First-principles data

At the r2SCAN level, Np-237 Moessbauer spectrometry of rhombohedral CsNpCl₆ (R-3m, No. 166) shows a Np isomer shift δ (vs. NpAl₂) of -26 mm/s.
At the r2SCAN level, Np-237 Moessbauer spectrometry of orthorhombic LiCuNpS₃ (Cmcm, No. 63) shows a Np isomer shift δ (vs. NpAl₂) of 1 mm/s.
At the r2SCAN+rVV10 level, Np-237 Moessbauer spectrometry of monoclinic Li₃Pb₂NpSe₆ (C2/m, No. 12) shows a Np isomer shift δ (vs. NpAl₂) of -3 mm/s.
At the r2SCAN level, Np-237 Moessbauer spectrometry of monoclinic Cs₂Ca₂NpO₆ (C2/m, No. 12) shows a Np isomer shift δ (vs. NpAl₂) of -60 mm/s.
At the r2SCAN level, Np-237 Moessbauer spectrometry of cubic CaNpF₆ (Fm-3m, No. 225) shows a Np isomer shift δ (vs. NpAl₂) of -6 mm/s and an e²qQ for Np of 0.00 mm/s.
At the r2SCAN level, Np-237 Moessbauer spectrometry of monoclinic Np₂O₂Br₅ (C2/m, No. 12) shows a Np isomer shift δ (vs. NpAl₂) of -13 mm/s.
According to r2SCAN, the 237Np Mössbauer spectrum of KNa2NpO4 (Fmmm) has a Np isomer shift δ (vs. NpAl₂) of -33 mm/s.
According to r2SCAN, the 237Np Mössbauer spectrum of MgInNpCl6 (P-31c) has a Np isomer shift δ (vs. NpAl₂) of 29 mm/s.
According to r2SCAN+rVV10, Np-237 Moessbauer spectrometry of monoclinic Cs₃NaNp₂S₆ (C2/m, No. 12) has a Np isomer shift δ (vs. NpAl₂) of -3 mm/s.
According to r2SCAN, the 237Np Mössbauer spectrum of CsNpO4 (P4/mmm) has a Np isomer shift δ (vs. NpAl₂) of -80 mm/s, an e²qQ for Np of 213.34 mm/s, a main component V_zz of the EFG tensor at Np of 109 ×10²¹ V/m² and a η of the EFG at Np of 0.00.
At the r2SCAN level, Np-237 Moessbauer spectrometry of tetragonal NpOs₂Si₂ (I4/mmm, No. 139) shows a Np isomer shift δ (vs. NpAl₂) of 8 mm/s.
According to r2SCAN, Np-237 Moessbauer spectrometry of tetragonal Fr₄NpF₁₀ (I4/m, No. 87) has a Np isomer shift δ (vs. NpAl₂) of -57 mm/s.